[r2SCAN] Ta4CTe5 (C2/m, monoclinic): position of the reflectivity dip = 450 nm, dip reflectivity R_dip = 37 %
[r2SCAN] La2Mg7 (R-3m): position of the reflectivity dip = 440 nm, dip reflectivity R_dip = 57 %
[r2SCAN] Sc3SiC (Pm-3m, cubic): position of the reflectivity dip = 420 nm, dip reflectivity R_dip = 39 %
[r2SCAN] Hf4Fe3Cu (P4/mmm): position of the reflectivity dip = 460 nm, dip reflectivity R_dip = 45 %
[r2SCAN] SrIrAs2 (R-3m, rhombohedral): position of the reflectivity dip = 480 nm, dip reflectivity R_dip = 33 %
[r2SCAN] Ca2PtSn3 (Cm, monoclinic): position of the reflectivity dip = 740 nm, dip reflectivity R_dip = 52 %
[r2SCAN] SrNb4O6 (P4/mmm, tetragonal): position of the reflectivity dip = 740 nm, dip reflectivity R_dip = 40 %
[r2SCAN] BaRh2GeP (I4mm): position of the reflectivity dip = 400 nm, dip reflectivity R_dip = 35 %
[r2SCAN] Sc2PdPt3Si4 (P-4m2): position of the reflectivity dip = 480 nm, dip reflectivity R_dip = 42 %
[r2SCAN] LaPdAuGa2 (P4/nmm, tetragonal): position of the reflectivity dip = 400 nm, dip reflectivity R_dip = 37 %
[r2SCAN] AgPtO3 (Fd-3m): position of the reflectivity dip = 620 nm, dip reflectivity R_dip = 15 %
[r2SCAN] Ba2In4GaGe3 (P-4m2, tetragonal): position of the reflectivity dip = 650 nm, dip reflectivity R_dip = 56 %
[r2SCAN] SrSnSe2F (P4/nmm, tetragonal): position of the reflectivity dip = 600 nm, dip reflectivity R_dip = 14 %
[r2SCAN] RhGaAl4 (I41/amd, tetragonal): position of the reflectivity dip = 580 nm, dip reflectivity R_dip = 43 %
[r2SCAN] YHfRu2 (P4/mmm, tetragonal): position of the reflectivity dip = 430 nm, dip reflectivity R_dip = 40 %
[r2SCAN] Sr3Ag2Au4 (C2/m): position of the reflectivity dip = 690 nm, dip reflectivity R_dip = 48 %
[r2SCAN] BaHf3N4 (P63/mmc, hexagonal): position of the reflectivity dip = 500 nm, dip reflectivity R_dip = 6 %
[r2SCAN] La2MgAl3 (R-3m, rhombohedral): position of the reflectivity dip = 660 nm, dip reflectivity R_dip = 59 %
[r2SCAN] BaLaZn2Ge2 (P-3m1, trigonal): position of the reflectivity dip = 480 nm, dip reflectivity R_dip = 38 %
[r2SCAN] SrPt (P63/mmc, hexagonal): position of the reflectivity dip = 550 nm, dip reflectivity R_dip = 26 %
[r2SCAN] CaAuCdIn (Cmc21): position of the reflectivity dip = 630 nm, dip reflectivity R_dip = 53 %
[r2SCAN] YAgGa5 (P4/mmm): position of the reflectivity dip = 400 nm, dip reflectivity R_dip = 63 %
[r2SCAN] Y6NSe3S2 (C2/m): position of the reflectivity dip = 410 nm, dip reflectivity R_dip = 14 %
[r2SCAN] ordered Sr0.5Ca0.5PdSn2 (Amm2, orthorhombic): position of the reflectivity dip = 670 nm, dip reflectivity R_dip = 47 %
[r2SCAN] ZrZn3 (Pmmn, orthorhombic): position of the reflectivity dip = 420 nm, dip reflectivity R_dip = 36 %
[r2SCAN] Ca3Pt2Sn7 (Cmmm, orthorhombic): position of the reflectivity dip = 460 nm, dip reflectivity R_dip = 49 %
[r2SCAN] Mg4Pt2Ag3 (C2/m): position of the reflectivity dip = 410 nm, dip reflectivity R_dip = 50 %
[r2SCAN] LaPd2Au (P4/mmm, tetragonal): position of the reflectivity dip = 520 nm, dip reflectivity R_dip = 41 %
[r2SCAN] BaAu2ZnGa (I-4m2, tetragonal): position of the reflectivity dip = 740 nm, dip reflectivity R_dip = 60 %
[r2SCAN] AcRh3Sn2 (P6/mmm, hexagonal): position of the reflectivity dip = 500 nm, dip reflectivity R_dip = 40 %
[r2SCAN] Y6AgZn5 (Cmmm, orthorhombic): position of the reflectivity dip = 390 nm, dip reflectivity R_dip = 44 %
[r2SCAN] Y2AgZn16 (R3m): position of the reflectivity dip = 650 nm, dip reflectivity R_dip = 55 %